Computed values

NiO (P4/nmm), on the lattice of GeO by rev-vdW-DF2 → DOS within ~0.4 eV of E_F 1.223 states/eV per atom
Ag5CuSn2 (Pmm2) by revPBE → DOS within ~0.2 eV of E_F 0.289 states/eV per atom
InBAl2As4 (Pm, monoclinic), under uniaxial strain of -2.4% in the [100] direction, other dimensions fixed by LDA → average nearest-neighbor distance ⟨d_NN⟩ 2.262 Å, minimum first-shell coordination distance d_min of In 2.533 Å, longest In–neighbour distance in the first coordination sphere 2.542 Å
GeSi15 (Amm2) by PBE0@PBE → theoretical smallest direct gap 1.843 eV
ordered In0.75Ga0.25Sb0.5As0.5 (R3m, rhombohedral) by vdW-DF-C09 → formation energy from the elements -0.1 eV atom⁻¹
Al2Zr4CN (P-3m1, trigonal) by MS2 (remark: doubtful: it includes the strain energy of another functional's geometry) → formation energy from the elements -1.0 eV atom⁻¹
Y2RuAlO6 (Fm-3m), at 20 GPa by PBE → DOS within ~0.2 eV of E_F 0.344 states/eV per atom
carbon, 2D slab, strained -0.5% along both in-plane axes by r2SCAN → vacuum work function 4.2 eV